DFT results

Formula  Space group  System  Method  Result
ordered W0.5Mo0.5O3  P4cc, No. 103  -  DFT-PBEsol  volume per atom 13.5 Å^3/atom
InGaAlP3  Imm2  +3% biaxial strain in the (001) plane, other dimensions held  PBE0@PBE  computed lowest direct bandgap 2.372 eV